NbNi (P4/mmm); PET-OMat-S (machine-learned potential); C44: 100.5 GPa; νH: 0.366; aggregate compressional wave velocity VP: 5.320 km s⁻¹; isotropic aggregate VS: 2.444 km s⁻¹; Debye characteristic temperature from elastic data: 337.2 K
Sc2HfIn (P4/mmm); PET-OMat-S (machine-learned potential); C44: 66.66 GPa; νH: 0.258; aggregate compressional wave velocity VP: 4.259 km s⁻¹; isotropic aggregate VS: 2.433 km s⁻¹; Debye characteristic temperature from elastic data: 283.2 K
ScAgSe2 (P-3m1); MACE-MPA-0 (machine-learned potential); C44: 11.01 GPa; νH: 0.369; aggregate compressional wave velocity VP: 3.804 km s⁻¹; isotropic aggregate VS: 1.734 km s⁻¹; Debye characteristic temperature from elastic data: 207.5 K
CaIrNiP2 (I-4m2); PET-OMat-S (machine-learned potential); C44: 71.47 GPa; νH: 0.338; aggregate compressional wave velocity VP: 4.858 km s⁻¹; isotropic aggregate VS: 2.405 km s⁻¹; Debye characteristic temperature from elastic data: 323.3 K
Sn2Si5C6Ge (R3m); PET-MAD-S 1.6 (machine-learned potential); C44: 94.18 GPa; νH: 0.235; empirically predicted hardness HV: 16.08 GPa
ordered Al0.75Ga0.25N (I-42m); DFT-PBEsol; C44: 171.9 GPa; νH: 0.256; empirically predicted hardness HV: 17.46 GPa; aggregate compressional wave velocity VP: 9.374 km s⁻¹; isotropic aggregate VS: 5.370 km s⁻¹; Debye characteristic temperature from elastic data: 806.1 K
La4Ga2Al (R-3m); SevenNet-l3i5 (machine-learned potential); C44: 11.28 GPa; νH: 0.369; aggregate compressional wave velocity VP: 2.994 km s⁻¹; isotropic aggregate VS: 1.362 km s⁻¹; Debye characteristic temperature from elastic data: 146.3 K
FeCo3Ni4 (R3m); MEAM (force field); C44: 75.48 GPa; νH: 0.318; aggregate compressional wave velocity VP: 6.091 km s⁻¹; isotropic aggregate VS: 3.144 km s⁻¹; Debye characteristic temperature from elastic data: 469.8 K
rutile RuO2; MACE-MPA-0 (machine-learned potential); C44: 82.88 GPa; νH: 0.358
ScHf4Zn5 (P4/mmm); PET-OMat-S (machine-learned potential); C44: 72.97 GPa; νH: 0.322; aggregate compressional wave velocity VP: 4.026 km s⁻¹; isotropic aggregate VS: 2.063 km s⁻¹; Debye characteristic temperature from elastic data: 261.9 K
TiRu3Al2 (P4/mmm); SevenNet-l3i5 (machine-learned potential); C44: 65.70 GPa; νH: 0.352; aggregate compressional wave velocity VP: 6.498 km s⁻¹; isotropic aggregate VS: 3.104 km s⁻¹; Debye characteristic temperature from elastic data: 430.6 K
YNbN2 (P63/mmc); PET-OMat-S (machine-learned potential); C44: 158.1 GPa; νH: 0.214; aggregate compressional wave velocity VP: 7.695 km s⁻¹; isotropic aggregate VS: 4.644 km s⁻¹; Debye characteristic temperature from elastic data: 661.7 K
La3Fe2Sb3O14 (R-3m); SevenNet-0 (machine-learned potential); C44: 57.83 GPa; highest phonon frequency at q = 0 for the cell used in the calculation: 670.3 cm⁻¹; νH: 0.311; aggregate compressional wave velocity VP: 6.031 km s⁻¹; isotropic aggregate VS: 3.157 km s⁻¹; Debye characteristic temperature from elastic data: 440.4 K
In2Ga2AlSb5 (I-4m2); PET-OMat-S+D3(BJ) (machine-learned potential); C44: 30.61 GPa; νH: 0.290; empirically predicted hardness HV: 3.376 GPa; aggregate compressional wave velocity VP: 3.765 km s⁻¹; isotropic aggregate VS: 2.046 km s⁻¹; Debye characteristic temperature from elastic data: 215.8 K
TaFeGe (P-62m); SevenNet-0 (machine-learned potential); C44: 69.39 GPa; νH: 0.400; aggregate compressional wave velocity VP: 4.537 km s⁻¹; isotropic aggregate VS: 1.853 km s⁻¹; Debye characteristic temperature from elastic data: 257.4 K
CoAg2Cu2 (I4/mmm); EAM (force field); C44: 60.17 GPa; νH: 0.361; aggregate compressional wave velocity VP: 4.226 km s⁻¹; isotropic aggregate VS: 1.970 km s⁻¹; Debye characteristic temperature from elastic data: 272.7 K
Ga2PbBr6 (R3); DFT (LDA); C44: 8.85 GPa; νH: 0.326
Mg2Zn5O7 (R-3m); SevenNet-l3i5 (machine-learned potential); C44: 54.20 GPa; νH: 0.327
MgRhSb (F-43m); DFT-PBEsol; C44: 38.22 GPa; νH: 0.344; aggregate compressional wave velocity VP: 4.726 km s⁻¹; isotropic aggregate VS: 2.306 km s⁻¹; Debye characteristic temperature from elastic data: 285.8 K
Ca5Ir3S9O3 (P-62m); DFT-PBEsol; C44: 36.11 GPa; highest phonon frequency at q = 0 for the cell used in the calculation: 492.5 cm⁻¹; largest local spin magnetic moment μ_spin: 0.059 Bohr magnetons
K2CuCoH6 (P-3m1); SevenNet-l3i5 (machine-learned potential); C44: 8.15 GPa; νH: 0.262; aggregate compressional wave velocity VP: 4.072 km s⁻¹; isotropic aggregate VS: 2.312 km s⁻¹; Debye characteristic temperature from elastic data: 326.8 K
RbK2H2F (I4/mmm); PET-MAD-S 1.6+D3(BJ) (machine-learned potential); C44: 9.79 GPa; νH: 0.226; aggregate compressional wave velocity VP: 4.045 km s⁻¹; isotropic aggregate VS: 2.408 km s⁻¹; Debye characteristic temperature from elastic data: 284.7 K
BaNi3 (P63/mmc); PET-OMat-S (machine-learned potential); C44: 10.44 GPa; νH: 0.314
Pt4NiAg (P4/mmm); MACE-MPA-0 (machine-learned potential); C44: 72.29 GPa; νH: 0.353; aggregate compressional wave velocity VP: 4.076 km s⁻¹; isotropic aggregate VS: 1.943 km s⁻¹; Debye characteristic temperature from elastic data: 262.4 K